Calculated properties

## orthorhombic PtSi (100)/hexagonal AuSn (10-11) interface
r²SCAN+rVV10 results
work of separation: 1.99 J/m²
shortest distance across: 2.42 Å
contact potential: 0.717 eV

## P6/mmm YSi2(10-10) on P4/mmm MnGa(001), fit 2
r²SCAN+rVV10 results
work of separation: 4.09 J/m²
shortest distance across: 2.44 Å

## Fm-3m MgO(100) on P42/mnm SnO2(110)
r²SCAN+rVV10 results
work of separation: 1.16 J/m²
shortest distance across: 1.98 Å
interface dipole: -1.93 eV

## P63mc CdS(10-10) on I4/mmm Ba2HfS4(001), fit 2
r²SCAN+rVV10 results
work of separation: 0.533 J/m²
shortest distance across: 2.53 Å
interface dipole: 1.21 eV